First-principles data

KBe2BO3F2 (space group R32)
functional: DFT-PBEsol
static dielectric constant: 5.9

rhombohedral ZnAl2TiO6 (space group R3, no. 146)
functional: DFT-PBEsol
static dielectric constant: 17.0

rhombohedral CsRbH2 (space group R3m, no. 160)
functional: DFT-PBEsol
static dielectric constant: 8.1

orthorhombic MgZn2SeTe2 (space group Imm2, no. 44), strained +6.75% in shear between [100] and [010]
functional: DFT-r2SCAN
static dielectric constant: 9.2

tetragonal Be2CuGaTe4 (space group I-42m, no. 121)
functional: DFT-r2SCAN
static dielectric constant: 10.3

orthorhombic titanium dioxide (TiO2) (space group Pna2_1, no. 33), under uniaxial strain of +2% in the [010] direction
functional: DFT-PBEsol
static dielectric constant: 7.3
observed: unstrained TiO2 (rutile, P42/mnm): static permittivity 173 (single crystal, along the principal crystal axis)

CdSiN2 (space group I-42d)
functional: DFT-PBEsol
static dielectric constant: 11.2

monoclinic Ba6Te2S3Se (space group C2, no. 5)
functional: DFT-PBEsol
static dielectric constant: 16.3

Ag2VPO6 (space group C2/m), at 8 GPa
functional: DFT-r2SCAN
static dielectric constant: 13.0

Ba2AlSbO6 (space group Fm-3m)
functional: DFT-PBEsol
static dielectric constant: 17.6

tetragonal CsRbHgTe (space group I-4m2, no. 119)
functional: DFT-PBEsol
static dielectric constant: 14.6

rhombohedral MgZnO2 (space group R-3m, no. 166)
functional: DFT-PBEsol
static dielectric constant: 16.9

orthorhombic Sr2OI2 (space group Ibam, no. 72), biaxial ε_∥ = -1%, (100) plane
functional: DFT-PBEsol
static dielectric constant: 10.1

triclinic Ca2Si3GeO10 (space group P-1, no. 2)
functional: DFT-r2SCAN
static dielectric constant: 10.1

wolframite-type gallium tantalate, under uniaxial strain of +0.5% in the [100] direction
functional: DFT-r2SCAN
static dielectric constant: 21.3

orthorhombic LaInSe3 (space group Pnma, no. 62)
functional: DFT-PBEsol
remark: doubtful
static dielectric constant: 29.3

Ba3MoO6 (space group C2/m)
functional: DFT-PBEsol
static dielectric constant: 41.4

AgZnAsO4 (space group I-4)
functional: DFT-PBEsol
static dielectric constant: 8.6

monoclinic RbKNa2MgZn3P4 (space group Cm, no. 8)
functional: r2SCAN+D4
remark: doubtful
static dielectric constant: 13.9

zinc-blende CdTe (space group F-43m)
functional: DFT-r2SCAN
remark: doubtful
static dielectric constant: 10.7
observed: static permittivity 10.6 (300 K)

cubic Sr6ZrO8 (space group Fm-3m, no. 225), under uniaxial strain of +1.5% in the [111] direction
functional: DFT-r2SCAN
static dielectric constant: 14.1

orthorhombic CsK4ClI4 (space group Immm, no. 71)
functional: DFT-PBEsol
static dielectric constant: 6.2

rhombohedral AgNa2BiBr6 (space group R3, no. 146)
functional: DFT-PBEsol
static dielectric constant: 11.6

CsTaO3 (space group R-3)
functional: DFT-PBEsol
static dielectric constant: 9.9

cubic strontium scandate (SrSc2O4) (space group Fd-3m, no. 227)
functional: r2SCAN+D3(BJ)
static dielectric constant: 18.5

trigonal AlPSnS (space group P3m1, no. 156)
functional: DFT (LDA)
remark: doubtful
static dielectric constant: 11.7

kesterite-type Li2CuPS4
functional: DFT-PBEsol
static dielectric constant: 8.3

monoclinic Al4SiGe3P4 (space group Cm, no. 8), biaxial ε_∥ = +2%, (001) plane
functional: DFT-r2SCAN
remark: doubtful
static dielectric constant: 11.4

monoclinic Zn2Ge2P3Bi (space group C2, no. 5)
functional: DFT-r2SCAN
remark: doubtful
static dielectric constant: 16.2

Hf2ZrGeO8 (space group I-4)
functional: DFT-PBEsol
static dielectric constant: 23.6

cubic Ca3PBr3 (space group Pm-3m, no. 221), -1.5% strain along the [001] axis, no transverse cell relaxation
functional: DFT-PBEsol
static dielectric constant: 11.3

monoclinic MgGa2Se2Te2 (space group C2, no. 5)
functional: DFT-r2SCAN
static dielectric constant: 9.6